{"formula": "Cd4OS3", "sg": "Pmn21", "case": "Cd vacancy, site 4b at 0.23 0.68 0.0", "xc": "HSE06", "transition level above valence band (0/-2) [eV]": 1.21, "transition level below conduction band (0/-2) [eV]": 0.56}
{"formula": "beta-gallium(III) oxide", "case": "(H_i–V_Ga) defect complex", "xc": "PBE0", "remark": "v_Ga–H_i(+2) can rearrange into a lower defect; the host may rearrange around v_Ga–H_i(+2); the host may rearrange around v_Ga–H_i(+1); v_Ga–H_i can rearrange into a lower defect", "transition level above valence band (+2/+1) [eV]": 1.34}
{"formula": "monoclinic ordered Ga0.75Al0.25N", "sg": "Pm, no. 6", "case": "point defect N_Al", "xc": "DD-RSH-CAM", "transition level above valence band (-1/-2) [eV]": 4.11, "transition level below conduction band (-1/-2) [eV]": 0.14}
{"formula": "orthorhombic SbAsSe3", "sg": "Pnma, no. 62", "case": "point defect F_Se, Wyckoff 4c, x = 0.17, y = 0.25, z = 0.97", "xc": "r2SCAN+rVV10 with HSE06 band edges", "transition level above valence band (+1/-1) [eV]": 0.79, "transition level below conduction band (+1/-1) [eV]": 0.14}
{"formula": "rhombohedral dysprosium oxyfluoride", "case": "point defect S_F", "xc": "HSE06", "remark": "further charges may be stable; 4f levels left out", "transition level above valence band (+3/+1) [eV]": 1.94, "transition level below conduction band (+3/+1) [eV]": 4.73, "transition level above valence band (+1/-1) [eV]": 2.44, "transition level below conduction band (+1/-1) [eV]": 4.22}
{"formula": "Bi2WO6", "sg": "Pca21", "case": "Cr on W's site", "xc": "HSE06", "transition level above valence band (0/-1) [eV]": 1.52, "transition level below conduction band (0/-1) [eV]": 1.83, "transition level above valence band (-1/-2) [eV]": 1.61, "transition level below conduction band (-1/-2) [eV]": 1.74, "transition level above valence band (-2/-3) [eV]": 1.65, "transition level below conduction band (-2/-3) [eV]": 1.70}
{"formula": "monoclinic HoTaO4 (holmium tantalate)", "sg": "C2/c, no. 15", "case": "point defect V_O, at (0.24, 0.47, 0.21), Wyckoff 8f", "xc": "DD-RSH-CAM", "remark": "4f levels left out", "transition level above valence band (+2/+1) [eV]": 4.29, "transition level below conduction band (+2/+1) [eV]": 2.68, "transition level above valence band (+1/0) [eV]": 4.66, "transition level below conduction band (+1/0) [eV]": 2.32, "transition level above valence band (0/-1) [eV]": 5.96, "transition level below conduction band (0/-1) [eV]": 1.01}
{"formula": "Ba2GaNbO6", "sg": "Fm-3m", "case": "Ba vacancy", "xc": "r2SCAN with HSE06 band edges", "transition level above valence band (-1/-2) [eV]": 0.79, "transition level below conduction band (-1/-2) [eV]": 4.02}
{"formula": "Ba7Zr(BO3)6", "sg": "R-3", "case": "B vacancy", "xc": "r2SCAN with HSE06 band edges", "transition level above valence band (+2/+1) [eV]": 0.60, "transition level below conduction band (+2/+1) [eV]": 5.14, "transition level above valence band (+1/0) [eV]": 1.38, "transition level below conduction band (+1/0) [eV]": 4.37, "transition level above valence band (0/-1) [eV]": 2.10, "transition level below conduction band (0/-1) [eV]": 3.64}
{"formula": "alpha-aluminum oxide", "case": "(Si_Al–Ga_Al) defect complex", "xc": "r2SCAN", "remark": "some electrons of Ga_Al–Si_Al(-3) may be the host's own", "transition level above valence band (-1/-3) [eV]": 6.58}
{"formula": "trigonal RhSF", "sg": "P3m1, no. 156", "case": "point defect P_S", "xc": "DD-RSH-CAM", "transition level above valence band (+1/0) [eV]": 0.18, "transition level below conduction band (+1/0) [eV]": 2.20, "transition level above valence band (0/-1) [eV]": 1.35, "transition level below conduction band (0/-1) [eV]": 1.03}
{"formula": "Ba6Te3SeS2", "sg": "C2/m", "case": "Ba vacancy, site 8j at 0.25 0.33 0.73", "xc": "r2SCAN+rVV10 with HSE06 band edges", "transition level above valence band (+2/-1) [eV]": 0.55, "transition level below conduction band (+2/-1) [eV]": 1.80, "transition level above valence band (-1/-2) [eV]": 0.88, "transition level below conduction band (-1/-2) [eV]": 1.47}